tetragonal Pb₇CdTi₈O₂₄ (P4mm) | B3LYP | magnetization M 0.00 μB per atom